{"formula": "chabazite-type AlPO4", "xc": "r2SCAN+rVV10", "E_form [eV per atom]": -2.84, "observed": "AlPO4 (phase not stated): formation enthalpy -1733.8 kJ/mol (single crystal, 298 K)"}